First-principles data

With r²SCAN+rVV10, we obtain for the tetragonal TiAl(110)/cubic CoS2(100) interface an ideal work of separation of 2.84 J/m2, a shortest interfacial contact distance of 2.30 angstrom and a work function difference (TiAl minus CoS2) of -0.549 eV. With r²SCAN+rVV10 with HSE06 band edges, we obtain for PtSe2 on MoSTe (remark: this method failed a lab check: barrier for holes) a valence band offset Ev(MoSTe) − Ev(PtSe2) of 0.916 eV. Calculations on the tetragonal WSi2(001)/orthorhombic SrV2O6(100) interface with r²SCAN+rVV10 yield a shortest interfacial contact distance of 1.61 angstrom and a dipole-induced potential shift at the interface of -1.69 eV. Calculations on the tetragonal AgInSe2(101)/TiO2(110) (P4_2/mnm) interface with r²SCAN+rVV10 yield an ideal work of separation of 0.646 J/m2, a shortest interfacial contact distance of 2.22 angstrom and a dipole-induced potential shift at the interface of 0.337 eV.